Computed values

r²SCAN+rVV10 predicts that a metal-ferroelectric-metal stack of (111)-oriented Pca2_1 Hf$_{0.5}$Zr$_{0.5}$O$_2$ and Rh(111) electrodes at zero bias (6 cation planes thick, ordered alloy, fcc Rh strained to fit the film, abrupt single-domain model, polarization counted from cubic fluorite, with 1/2 O removed for each outermost cation at its top interface, polarized away from the top interface, at the interface that the polarization points away from) (remark: not checked against measurements) has a surface density of contacts between the film's Hf and the electrode's Rh of 15.5 per nm², a shortest distance from a film hafnium atom to an electrode rhodium atom of 2.70 Å and a ⟨d⟩ of Hf(film)–Rh(electrode) contacts of 3.09 Å.